Within PBEsol, HgS (P3121) (at 1 GPa) is found to have a dilatation ΔV/V of -1.467 %.
Within r2SCAN+D3(BJ), SnMgO2 (P4mm) (P = 4 GPa) is found to have a dilatation ΔV/V of -11.77 %.
La2TiGaO6 (P4/mmm) (P = 15 GPa) was studied in PBEsol, where its dilatation ΔV/V equals -6.427 %.
Within PBE, Pb2MnHgO4 (P4/mmm) (P = 7.5 GPa) is found to have a dilatation ΔV/V of -15.18 %.
Within PBE, HfSe2 (P42/nmc) (P = 1 GPa) is found to have a dilatation ΔV/V of -1.240 %.
Y2O2Se (I4/mmm) (P = 3 GPa) was studied in PBEsol, where its dilatation ΔV/V equals -3.070 %.
Ca2SbTaO6 (I4/m) (P = 4 GPa) was studied in PBE, where its dilatation ΔV/V equals -2.909 %.
PbHgSeTe (P4/mmm) (P = 6 GPa) was studied in PBEsol, where its dilatation ΔV/V equals -9.000 %.